Crystal	System	Theory	Remark	Arrhenius desorption activation energy of the intact molecule at 250 °C [eV]	log10(k_des/s⁻¹) for molecular desorption at 150 °C	log10(k_des/s⁻¹) for molecular desorption at 250 °C	log10(k_des/s⁻¹) for molecular desorption at 350 °C
a-HfO2 with a surface OH coverage of 6.7 per nm²	(cyclopentadienyl)tris(dimethylamido)zirconium adsorbed on a full inhibitor layer of butanethiol (bound by BuSH + OH* → C4H9S* + H2O; 3.3 per nm²), 1.19 nm² surface unit cell	transition-state theory on ωB97M-V//r2SCAN+rVV10	not checked against measurements; one patch of a glass that a learned potential made; with estimated vibrations	0.88	8.5	10.5	11.8